First-principles data

Formula & Symmetry & Case & Theory & Result \\
\hline
tetragonal HfTiZnCu & P4mm, tetragonal & in the HfTiAuCu lattice & mBEEF & theoretical band gap 0.00 eV \\
Rb4KAgTe2H2 & I4/mmm & - & BLYP & transverse speed of sound in a polycrystal 1.567 km/s; elastic Debye temperature 158.1 K \\